Calculated properties

an In dangling bond (backed by two P and one O) with Si in place of the In near the interface of HfO2 on In-terminated InP(001) (1.0 Å into the InP from interface 2, the lower cation-terminated (001) face of InP against HfO2) was studied in DFT-r2SCAN (remark: one site in one model; not checked against measurements), where its passivation reaction energy (negative if exothermic) exchanging atoms with Si and tetragonal In (Fermi level at mid-gap of InP) equals -0.83 eV.